First-principles data

At the r²SCAN+rVV10 level, the reaction Zn(hfac)* + Hhfac(g) → Zn(hfac)2* + H* (on O) at a top Zn atom (originally bonded to 3 O) on bare (10-10) surface of wurtzite ZnO (lateral cell area of 1.34 nm²) (remark: not checked against measurements; a state may be metastable; crowded by its periodic images) shows a reaction energy of the ligand's uptake of -1.81 eV. At the ωB97M-V/C-PCM//B3LYP-D4 with no outer waters level, the aqueous equilibrium [AsO2(OH)2]⁻ + C2H5NO2 + H2O ⇌ [As(C2H4NO2)(OH)5]⁻ (ligand, in any protonation state: glycinate) (remark: not checked against measurements, and ωB97M-V/SMD's mean absolute error on binding constants is 8.1 log units) shows a log10 of the equilibrium constant at 25 °C of -4.1. At the transition-state theory on r²SCAN+rVV10 level, tricarbonyl(trimethylenemethane)ruthenium adsorbed on a full inhibitor layer of 3-hexyne (bound by hexyne → C6H9* + ½ H2; 3.4 per nm²) on bare W(110) surface (lateral cell area: 1.48 nm²) (remark: not checked against measurements; with estimated vibrations) shows a log10 of the rate constant of molecular desorption in s⁻¹ (150 °C) of 12.9. At the ωB97M-V//ωB97X-D3(BJ) level, the gas-phase dissociation CuCl(C2H4)⁻ → Cu(C2H4) + Cl⁻ (remark: not checked against measurements) shows a dissociation energy at 0 K of 2.05 eV. At the HSE06 on r²SCAN+rVV10 geometries level, Hf0.5Zr0.5O2 (Pca2₁) doped with Ce at 6.25% of the cation sublattice ((111) film under -3% biaxial strain, one quasirandom Hf15Zr15Ce2O64 supercell, lowest of the unconstrained polarization-reversal paths found, 32 f.u. reversed) (remark: not checked against measurements; the path passes a structure below both polar states) shows a switching barrier of 4.6 meV per formula unit. According to r²SCAN+rVV10 on rescaled rev-vdW-DF2 geometries, Ti substituting for one Ir atom 0.7 Å beneath the stepped Ir(211) surface (remark: the same calculation in rev-vdW-DF2 missed its lab check on pure metals) has a substitution energy (Ti taken from solid Ti, Ir returned to solid Ir) of -2.90 eV and a segregation energy (from the like site 4.6 Å deep, negative if this site is favored) of -0.19 eV. According to r²SCAN+rVV10, coherently strained Ni on Ag(100) has a biaxial misfit strain (positive if stretched) (against its own fcc (100)) of 17.6 % and a biaxial misfit strain (positive if stretched) (against bcc (100) at the same volume per atom) of 4.8 %. At the ωB97X-D3(BJ) level, gaseous AsCl2(SH)⁺ (doublet, cation of: dichloro(sulfanyl)arsine) shows a shortest As-Cl distance (center to ligand) of 2.077 Å, a longest As-Cl distance (center to ligand) of 2.087 Å, a As-S distance of 2.160 Å, a Cl-As-Cl angle of 109 degrees, a smallest Cl-As-S angle of 106 degrees and a largest Cl-As-S angle of 111 degrees. At the PBE0-D3(BJ)//ωB97X-D3(BJ) level, the gas-phase dissociative electron attachment e⁻ + SiH2(OiPr) → SiH(OiPr)⁻ + H (remark: not checked against measurements) shows a thermochemical threshold energy at 0 K of 1.88 eV. At the DD-RSH-CAM level, an interstitial fluorine atom (F_i) in t-O2Zr shows a distance from the F atom to its nearest neighbour, Zr (charge +3) of 2.07 Å, a distance from the F atom to its nearest neighbour, Zr (charge +1) of 2.12 Å and a distance from the F atom to its nearest neighbour, O (charge -1) of 2.35 Å. According to DFT (LDA), wurtzite Al0.67Sc0.33N alloyed with Ga at 16.7% of the cation sites ((0001) film, equibiaxial strain -2%, one SQS realization (Al24Sc16Ga8N48), single polarization domain) (remark: not checked against measurements) has a piezoelectric constant e33 of 1.79 C/m², a piezoelectric constant e31 of -0.78 C/m², a piezoelectric constant e15 of -0.42 C/m² and a piezoelectric constant e31,f of a clamped film of -1.77 C/m². At the DFT (r2SCAN) level, HfO2 (polar orthorhombic, No. 29) doped with La and Nb on 6.25% and 6.25% of the cation sites respectively (stress-free, one SQS (Hf28La2Nb2O64), homogeneous switching, polar layers become spacers and spacers become polar) (remark: not checked against measurements; another path to the same state is lower) shows a switching barrier of 42.0 meV per formula unit.